First-principles data

[r2SCAN meta-GGA] B3 AlP, at 1 GPa: hole conductivity effective mass (directional harmonic mean) = 0.361 m_e
[GW (G₀W₀@PBE)] rock-salt CaS in Fm-3m: calculated electronic band gap = 4.0 eV [expt.: band gap 4.43 eV (NaCl type, single crystal, 2 K, indirect, X conduction band to Gamma valence band)]